Calculated properties

Compound  Space group  Case  Functional  D(E) averaged from about 0.4 eV below to about 0.4 eV above EF [states/eV per atom]
tetragonal intermetallic Y2IrNi3Ga4  P-4m2  neutral gallium vacancy defect (site 1 of 3), 30 atoms per supercell  PBEsol  0.593